compound  space group  system  theory  remark  result
ordered HfSSe0.5Te0.5  P1, triclinic  P_S (site 2 of 4), 1/8 substitution  SOGGA11  doubtful: it includes the strain energy of another functional's geometry  energy of substitution 2.51 eV
Au2NiMg4  R-3m, rhombohedral  -  PBEsol  -  formation energy from the elements -0.40 eV per atom
BiLa2SbTe2  P-4m2, tetragonal  -  r2SCAN0  -  calculated widest band gap in the vicinity of the Fermi level 0.656 eV; calculated energy gap between occupied and unoccupied states 0.656 eV
Ga2SrSi2  P-3m1, trigonal  -  PET-OMat-S (machine-learned potential)  -  lowest optical phonon frequency at Γ (imaginary shown as negative) 52.22 cm-1